compound & space group & system & method & remark & result \\
\hline
surface reaction CoCl$_{2}$(ads) → CoCl(ads) + Cl(ads) on Al/Co-terminated CoAl(110) initially covered with CH$_{3}$ at 6.6 per nm² & - & periodic surface cell of 0.91 square nanometres & RPBE//rev-vdW-DF2 & this method puts whole depositions too far uphill; the layer rearranges into a higher form than its reference, and a lower one may exist & reaction energy with each species adsorbed separately 0.31 eV \\
pristine (110) facet of AlAs & - & reaction H2S(g) → SH* + H* (dissociative adsorption; SH goes to the Al atom and H to the As atom) at two bonded surface atoms (bare Al and bare As), computational cell spanning 1.36 nm^2 & RPBE//r2SCAN+rVV10 & r2SCAN+rVV10 missed its lab check on barriers & reaction barrier with respect to the adsorbed initial state 0.85 eV; saddle-point energy relative to the reactant asymptote 0.36 eV; reverse activation energy 1.06 eV \\
near-interface V_C at the polar faces of 4H-SiC under nitrided SiO$_{2}$ & - & 6.4 Å into the 4H-SiC from interface 1, the Si face, (0001), of 4H-SiC against nitrided SiO2, at a site bonded to 4 Si & HSE06 hybrid DFT & one site in one model & M$_{tot}$ (spin) for charge state -1 1 μB; d$_{min}$(Si–Si) across the vacancy, q = -1 2.50 angstrom; Hirshfeld spin population of the most spin-polarized atom, Si, charge state -1 0.20 μB \\
α-quartz SiO$_{2}$(10$\bar{1}$0) with a vicinal silanol density of 7.6 nm⁻² & - & band of the O-H stretch of hydrogen-bonded OH bonded to Si (3 modes per cell) at the reacting site before the step O-H* + HfCl4 → O-HfCl3* + HCl, slab model with a cell area of 1.3 nm² & rev-vdW-DF2 & - & mean length of the bonds involved in the stretch 0.994 angstrom \\
S_Si substitutional defect at the (114) symmetric [1$\bar{1}$0]-tilt grain boundary in C11b WSi$_{2}$ & - & solute swapped for a Si atom 1.7 Å from the plane of the boundary, one per 0.82 nm² of boundary area & r2SCAN meta-GGA & not checked against measurements & segregation energy relative to a substitutional site in bulk WSi$_{2}$ (negative = favorable segregation) -1.28 eV \\
Pt(111)/wz-Al$_{0.67}$Sc$_{0.33}$N(0001)/Pt(111) heterostructure under short-circuit conditions & - & 8 cation planes thick, ordered alloy with zigzag chains of the rarer cation, fcc Pt strained to fit the film, abrupt single-domain model, with Mo in place of the metal of the electrode's first plane at its top interface, polarized away from the top interface, at the interface that the polarization points away from & r2SCAN+rVV10 & not checked against measurements; an electrode reconstructed & interplanar distance from the film's interfacial cation layer to the nearest electrode plane 2.46 angstrom; buckling of the first electrode layer 0.07 angstrom; σ$_{Bader}$ (electrode half next to the interface) 4.11 e/nm²; average Bader charge of the film's outermost N atoms -2.00 e; furthest extent of the film's nitrogen beyond its last cation layer towards the electrode 0.85 angstrom \\
amorphous InGaZnO_x (In/Ga/Zn molar ratio 3/2/1) & - & O atom (bonded to 3 In; 2.13 Å from the defect) at interstitial H (charge +1; as a hydroxyl; nearest metals In at 2.5 Å, In at 2.5 Å, In at 2.6 Å, In at 3.1 Å and Ga at 3.3 Å) & HSE06 on r2SCAN geometries & such values missed their lab check; a learned potential made the glass & ¹⁷O quadrupole coupling constant (C_Q) -5.29 MHz \\
surface reaction cyclo[C(CC)CCHCHCH](ads) → cyclo[C(CC)CCCHCH](ads) + H(ads) on RuAl(110) with mixed Al/Ru termination & - & - & rev-vdW-DF2 & this method missed its lab check & forward barrier E$_{a}$,fwd, referenced to the adsorbed reactant 0.95 eV \\
ZrO$_{2}$ in the polar orthorhombic Pca2_1 phase & - & (011) film, 0% biaxial strain, lowest-barrier unconstrained switching path found, 32 f.u. & DFT (PBEsol) & not checked against measurements & ferroelectric switching energy barrier 43.1 meV per formula unit \\
the reaction Rh(C2H4)2(Cp)* + H* → Rh(C2H4)2* + CpH* on Rh(211) precovered with 11.2 H per nm² & - & 1.78 nm² cell & rev-vdW-DF2 & this method missed its lab check on clean surfaces' barriers; only an estimate, as no saddle converged; the clean surface's cell may differ in width; the clean surface's value is doubtful; it binds differently on the clean surface & transition-state destabilisation relative to the clean surface, both energies referenced to the gas (positive = less stable) 0.74 eV \\
tetragonal strontium titanate & - & Ru-on-Ti substitution ($\mathrm{Ru_{Ti}}$), charge -1, spin 1/2, about C4h symmetry, nucleus: Ti with 6 O at 1.90 to 1.99 Å, 3.88 Å from the atom with the most spin, mean of 4 alike & DD-PBE0 on HSE06 geometries & hardly checked against measurements for such a metal; some of the distortion may be the host's own & isotropic hyperfine parameter a for ⁴⁷Ti 0.89 MHz; dipolar hyperfine constant T for ⁴⁷Ti (A∥ = a$_{iso}$ + 2T) 0.23 MHz \\
zinc-blende SiGe & F-43m & vacancy of Ge next to interstitial H, an ordered alloy, net spin 1 μB at charge 0 and 0 μB at charge -1 & r2SCAN meta-GGA & the same atoms are lower as another defect; the spin is unsure; a lower electronic state was found; the carrier changes its orbital on the way; from an extrapolated curve; such barriers missed their lab check, and real ones can be far lower & classical barrier to electron trapping by the defect in charge state 0, from configuration-coordinate curves 0.03 eV; Marcus barrier for electron capture in charge state 0 0.04 eV; ΔE$_{b}$ for hole capture, q = -1 (classical, from potential energy curves along the configuration coordinate) 0.00 eV; Marcus barrier for hole capture in charge state -1 0.00 eV \\
amorphous ternary oxide containing gallium and zinc in a mole ratio of 2 to 1 & - & O atom (bonded to 2 Ga and 1 Zn; to 2 Ga without the defect; 3.27 Å from the defect) at interstitial H (charge +1; as a hydroxyl; nearest metals Ga at 2.3 Å, Ga at 2.4 Å, Ga at 2.6 Å, Ga at 3.3 Å and Ga at 3.3 Å) & HSE06 on r2SCAN geometries & such values missed their lab check; a learned potential made the glass & ¹⁷O quadrupole coupling constant (C_Q) -6.60 MHz \\
amorphous Si3N4 with 4.3 NH2 and 4.3 NH per nm² & - & etch step (*N)3Si(NH2) + HF(g) + NH3(g) → (*N)2SiF(NH2) + *NH + NH3(g) (HF breaking the Si-N back bond, with NH3 as the proton's relay), at the Si that starts bonded to N at 1.72, N at 1.75, N at 1.77 and N at 1.77 Å, whose 1.77 Å bond breaks, 1.16 nm² cell & HSE06-D3(BJ)//r2SCAN+rVV10 & r2SCAN+rVV10 missed its lab check on barriers; a higher saddle may lie on the way; its edge-sharing tetrahedra may be unusually reactive; one patch of a glass that a learned potential made; one site of one small amorphous model; the barrier may be largely the molecule's release from another site; the surface is metastable, as it has a lower form & activation energy E$_{a}$ with respect to the adsorbed reactant state 2.31 eV \\
the gas-phase ligand exchange ZrCl4 + Al(N(CH3)2)3 → Zr(N(CH3)2)Cl3 + Al(N(CH3)2)2Cl & - & - & PW6B95-D3(BJ)//ωB97X-D3(BJ) & not checked against measurements & reaction enthalpy ΔH$_{r}$ (298 K) -22.8 kJ mol⁻¹ \\
amorphous In-Ga-Zn oxide (In:Ga:Zn = 1:3:2) & - & Ga atom (bonded to 4 O; 3.27 Å from the defect) at an O vacancy with one H 2.2 Å away (charge -1; as H on metal; the missing O was bonded to 3 Ga; the metals nearest to the vacant site are Ga at 1.6 Å, Ga at 1.6 Å, Ga at 2.5 Å, Ga at 3.2 Å and Ga at 3.3 Å) & r2SCAN meta-GGA & not checked against measurements; a learned potential made the glass; metals trap two of the electrons, and in HSE06 such forms are almost never as stable as charge +1; without the cell's charged background, about 0.2 eV higher per unit of positive charge; with the core hole its sign may differ & Ga 1s XPS binding energy shift (initial-state approximation) referenced to the mean of all Ga sites in the defect-free film 0.29 eV; initial-state Ga 1s core-level shift (CLS) from the same atom's binding energy in the pristine structure 0.04 eV \\